Computed values

Compound & Space group & System & Functional & Remark & Result & lab value \\
\hline
cubic ScAuAgGa intermetallic & F-43m, No. 216 & (110) slab, 4.6 Å thick film & TM & doubtful: it includes the strain energy of another functional's geometry & surface energy σ 1.35 J m⁻² & - \\
rhombohedral BiSbTe3 & R3m, No. 160 & - & HSE06 & - & computed min. direct gap 0.577 eV & - \\
wolframite-type GaTaO4 & P2/c & Pt substituting for Ga, 1 in 4 & r2SCAN & - & ΔE_sub 5.21 eV & - \\
rhombohedral potassium silver antimonide K3Ag3Sb2 & R-3m, No. 166 & neutral Ag vacancy defect, supercell of 32 atoms & PBEsol & - & computed widest band gap in the vicinity of the Fermi level 0.692 eV; computed occupied-unoccupied gap 0.000 eV & - \\
InGaNAs & Pmc21 & (110) surface, 16.4 Å film & PBEsol & - & EA 4.77 eV & - \\
tetragonal SrYSe2F(101) slab & P4/nmm, No. 129 & 7.8 Å thick film & HSE06 & - & mean distance to the closest neighbouring atom 2.592 angstrom; vertical distance between the film's topmost and bottommost nuclei 6.513 angstrom; shortest interatomic distance 2.328 angstrom & - \\
monoclinic Ti3NiPt3Bi4 intermetallic & Cm, No. 8 & - & HSE06 & - & cell volume per atom 21.7 A^3/atom & - \\
orthorhombic strontium magnesium chromium nitride SrMg2CrN4 & Pmn21, No. 31 & - & r2SCAN & - & direction-averaged hole mass mh (harmonic mean) 1.808 mₑ & - \\
tetragonal SrMg2Y intermetallic & P4/mmm, No. 123 & neutral Sr vacancy defect, 32-atom host supercell, chemical potentials taken from the elemental phases & r2SCAN & - & formation energy 1.83 eV & - \\
tetragonal Pd3Al intermetallic & I4/mcm, No. 140 & (101) slab, 6.7 Å thick film & HISS & - & computed energy gap 0.00 eV & - \\
2Ha-tantalum diselenide & - & Pt substitutional on Ta, 1/8 substitution & SG4 & doubtful: it includes the strain energy of another functional's geometry & ΔE_sub 1.71 eV & - \\
trigonal ordered Ga0.5Al0.5Se0.5S0.5 & P-3m1, No. 164 & neutral S vacancy defect, 32-atom host supercell, chemical potentials taken from the elemental phases & HSE06+D3(BJ) & doubtful: it includes the strain energy of another functional's geometry & formation energy 3.48 eV & - \\
MgZn3SeTe3 & Cm & - & r2SCAN+D3(BJ) & - & me* 0.17 mₑ & - \\
tetragonal VRh6Ga intermetallic & P4/mmm, No. 123 & - & r2SCAN & - & DOS near EF (about ±0.4 eV) 0.827 states/eV per atom & - \\
Cu2Te & C2/m & neutral Cu vacancy (9-fold site), 24-atom cell, Te-rich & HSE06+D3(BJ) & doubtful: it includes the strain energy of another functional's geometry & formation energy 0.40 eV & - \\
orthorhombic cesium sodium hydride CsNa2H3(100) slab & Immm, No. 71 & 8.2 Å thick film & r2SCAN & - & ionization potential (IP) 4.17 eV & - \\
Sc4Te4Se & C2/m & (110) surface, 7.5 Å film & r2SCAN & - & computed energy gap 0.00 eV & - \\
Ag3Sn4 & C2/m & - & SevenNet-l3i5 (machine-learned potential) & - & E_f 0.02 eV/atom & - \\
1T-platinum(IV) sulfide & P-3m1, No. 164 & vanadium substitutional on Pt, dopant: V, 11.1% & r2SCANh & doubtful: the moment doesn't fit the electron count, so bands are partly filled on this k-mesh & computed widest band gap in the vicinity of the Fermi level 0.578 eV; computed occupied-unoccupied gap 0.000 eV; net magnetic moment of the simulation cell (spin only) 2 Bohr magnetons; max. atomic spin moment ms 1.763 Bohr magnetons & undoped PtS2 (P-3m1): band gap 0.95 eV (layer-type structure) \\
cobalt aluminum chloride CoAlCl6 & - & neutral Co vacancy defect in a sheet, supercell of 32 atoms & PBEsol & - & net magnetic moment of the simulation cell (spin only) 3 Bohr magnetons; max. atomic spin moment ms 0.308 Bohr magnetons & - \\
tetragonal Fe4RhPd4 intermetallic & I4/mmm, No. 139 & - & PET-OMat-S (machine-learned potential) & - & cell volume per atom 13.9 A^3/atom & - \\
monoclinic ordered W0.5Mo0.5S0.5Se1.5 & Pm, No. 6 & - & rev-vdW-DF2 & - & cell volume per atom 19.9 A^3/atom & - \\
zirconium rhodium nitride Zr3RhN & - & (110) film, around 9 Å in thickness, indices relative to the ordered structure's axes & r2SCAN & - & DOS near EF (about ±0.2 eV) 0.789 states/eV per atom & - \\
tetragonal Rh2In2Sn intermetallic & P4/mbm, No. 127 & (101) slab, 11.4 Å thick film & r2SCAN & - & mean distance to the closest neighbouring atom 2.643 angstrom; vertical distance between the film's topmost and bottommost nuclei 11.20 angstrom; shortest interatomic distance 2.517 angstrom & - \\